## (1 1 0) La₂OSe₂ surface in Cmc2₁, 12.0 Å thick film
HISS results
remark: doubtful: it includes the strain energy of another functional's geometry
surface energy: 0.94 J m⁻²